Computed values

Q: What does DFT (PBEsol) give for NbO6Sr2Ti in No. 123 (+1.5% biaxial strain in the (110) plane)?
A: The volume is 12.7 Å³ per atom.

Q: What does SevenNet-0 (machine-learned potential) give for CuInNi in No. 156 (at 15 GPa)?
A: The volume is 13.2 Å³ per atom.